Computed values

formula; space group; theory; remark; magnetic moment per atom [μB per atom]
ScGaO3; P-3c1; PBE0; -; 0.0
Rb2Te3; Pnma; r2SCAN+rVV10; -; 0.0
NbIrSi; Pnma; r2SCAN; -; 0.0
Er4Rh7Ge6; Im-3m; r2SCAN; 4f moments left out; 0.0